According to r2SCAN, TaHg (space group Pm3̄m, cubic) (spin polarization neglected) has a formation energy of 0.62 eV/atom.

At the r2SCAN+rVV10 level, VI₂ (space group Pnma, orthorhombic) shows a largest atomic magnetic moment of 2.67 μ_B, a volume magnetization μ0M of 0.37 T and an E(lowest non-FM order) − E(FM) of 4.5 meV per magnetic atom.